Calculated properties

Task: estimate the optB88-vdW result for a two-dimensional crystal of GeSb2Se4 (remark: doubtful).
Answer: IP 4.93 eV

Task: estimate the PBE+D3(BJ) result for a neutral Vac_W center in NbWS4 in P-6m2, hexagonal (24-atom cell, from the pure elements).
Answer: formation energy E_f 6.33 eV

Q: What does DFT (PBEsol) give for Mg3ZnCd2Te6 in P31m, trigonal?
A: The volume per atom is 32.7 Å³/atom.

Q: What does DFT (PBE) give for a (001) thin film of HfSi (about 8 Å thick, with Zr for the outermost Hf)?
A: The vacuum work function is 3.85 eV.